First-principles data

Crystal & Symmetry & Functional & Formation energy [eV/atom] \\
\hline
Sn$_{4}$In$_{6}$Pd$_{5}$AgCu$_{8}$ & Pm, no. 6 & r²SCAN & -0.05 \\